Computed values

orthorhombic YInN2 (Pmmm)
functional: SevenNet-l3i5 (machine-learned potential)
Hill-averaged shear modulus G_H: 80.21 GPa
Hill-averaged Young's modulus: 205.9 GPa
highest zone-center phonon frequency of the computed cell: 516.2 cm⁻¹
Voigt-Reuss-Hill Poisson ratio ν_VRH: 0.283
longitudinal wave speed c_L in a polycrystal: 6.213 km s⁻¹
shear sound speed (polycrystalline): 3.417 km s⁻¹

tetragonal Li2Mg2BiAs (P-4m2)
functional: LDA
Hill-averaged shear modulus G_H: 30.59 GPa
Hill-averaged Young's modulus: 74.32 GPa
C11: 86.47 GPa
C12: 17.45 GPa

triclinic In4HfSn2O12 (P1)
functional: MACE-MPA-0 (machine-learned potential)
Hill-averaged shear modulus G_H: 63.08 GPa
Hill-averaged Young's modulus: 168.2 GPa
highest zone-center phonon frequency of the computed cell: 666.7 cm⁻¹
formation energy referenced to the P1 phases of In4Sn3O12 and In4Hf3O12: 1.887 meV/atom
Voigt-Reuss-Hill Poisson ratio ν_VRH: 0.333
longitudinal wave speed c_L in a polycrystal: 5.832 km s⁻¹

trigonal Ru4Ir5Co3 (P3m1)
functional: SevenNet-l3i5 (machine-learned potential)
Hill-averaged shear modulus G_H: 99.92 GPa
Hill-averaged Young's modulus: 269.4 GPa
C11: 444.1 GPa
C12: 247.7 GPa
C13: 200.2 GPa
C33: 474.0 GPa

tetragonal Co2Pt2PdNi (P4mm)
functional: PET-OMat-S (machine-learned potential)
Hill-averaged shear modulus G_H: 88.45 GPa
Hill-averaged Young's modulus: 225.5 GPa
C11: 328.1 GPa
C12: 66.93 GPa
C13: 122.1 GPa
C33: 228.5 GPa

tetragonal TaPO5 (P4/nmm)
functional: r2SCAN
Hill-averaged shear modulus G_H: 76.32 GPa
Hill-averaged Young's modulus: 195.7 GPa
C11: 378.1 GPa
C12: 61.15 GPa
C13: 82.26 GPa
C33: 193.7 GPa

hexagonal ScTi3In3 (P63/m)
functional: MACE-MPA-0 (machine-learned potential)
Hill-averaged shear modulus G_H: 29.82 GPa
Hill-averaged Young's modulus: 79.79 GPa
C11: 127.5 GPa
C12: 66.63 GPa
C13: 55.54 GPa
C33: 128.3 GPa

monoclinic BaAgI3 (C2/m)
functional: MACE-MPA-0 (machine-learned potential)
Hill-averaged shear modulus G_H: 5.13 GPa
Hill-averaged Young's modulus: 13.86 GPa
Voigt-Reuss-Hill Poisson ratio ν_VRH: 0.352
longitudinal wave speed c_L in a polycrystal: 2.150 km s⁻¹
shear sound speed (polycrystalline): 1.028 km s⁻¹
θ_D from elastic constants: 98.38 K

cubic TaMoNiAl (F-43m)
functional: PET-OMat-S (machine-learned potential)
Hill-averaged shear modulus G_H: 69.64 GPa
Hill-averaged Young's modulus: 185.5 GPa
C11: 253.3 GPa
C12: 149.2 GPa
C44: 84.65 GPa
Voigt-Reuss-Hill Poisson ratio ν_VRH: 0.332

orthorhombic ordered Mg0.25Cd0.75O (Cmmm)
functional: PBEsol
Hill-averaged shear modulus G_H: 55.67 GPa
Hill-averaged Young's modulus: 148.2 GPa
Voigt-Reuss-Hill Poisson ratio ν_VRH: 0.331
longitudinal wave speed c_L in a polycrystal: 5.499 km s⁻¹
shear sound speed (polycrystalline): 2.763 km s⁻¹
θ_D from elastic constants: 401.7 K

triclinic MoWOsTe4 (P-1)
functional: PET-OMAD-S (machine-learned potential)
Hill-averaged shear modulus G_H: 22.45 GPa
Hill-averaged Young's modulus: 57.91 GPa
highest zone-center phonon frequency of the computed cell: 265.6 cm⁻¹
formation energy referenced to the P-1 phases of Mo2OsTe4 and W2OsTe4: -1.665 meV/atom
Voigt-Reuss-Hill Poisson ratio ν_VRH: 0.290
longitudinal wave speed c_L in a polycrystal: 2.842 km s⁻¹

monoclinic LaYCu2S2Te2 (Pc)
functional: HSE06
Hill-averaged shear modulus G_H: 30.51 GPa
Hill-averaged Young's modulus: 79.09 GPa
formation energy referenced to the P21/c phases of YCuSTe and LaCuSTe: 7.336 meV/atom
Voigt-Reuss-Hill Poisson ratio ν_VRH: 0.296
longitudinal wave speed c_L in a polycrystal: 4.131 km s⁻¹
shear sound speed (polycrystalline): 2.224 km s⁻¹

triclinic SrBi2HfS5O (P1)
functional: MACE-MPA-0 (machine-learned potential)
Hill-averaged shear modulus G_H: 13.84 GPa
Hill-averaged Young's modulus: 37.11 GPa
highest zone-center phonon frequency of the computed cell: 551.2 cm⁻¹
formation energy referenced to the R3 phases of SrBi2HfO6 and SrBi2HfS6: -18.45 meV/atom
Voigt-Reuss-Hill Poisson ratio ν_VRH: 0.341
longitudinal wave speed c_L in a polycrystal: 3.204 km s⁻¹

trigonal Sr2CN2F2 (P-3m1)
functional: PBEsol
Hill-averaged shear modulus G_H: 17.14 GPa
Hill-averaged Young's modulus: 47.35 GPa
C11: 97.99 GPa
C12: 42.56 GPa
C13: 50.30 GPa

NiAgAl2 (P4/mmm)
functional: MACE-MPA-0 (machine-learned potential)
Hill-averaged shear modulus G_H: 36.91 GPa
Hill-averaged Young's modulus: 99.50 GPa
C11: 163.9 GPa
C12: 89.80 GPa
C13: 96.19 GPa
C33: 111.6 GPa

monoclinic Hf2PtS3Se3 (Cm)
functional: MACE-MPA-0+D3(BJ) (machine-learned potential)
Hill-averaged shear modulus G_H: 17.56 GPa
Hill-averaged Young's modulus: 44.92 GPa
Voigt-Reuss-Hill Poisson ratio ν_VRH: 0.279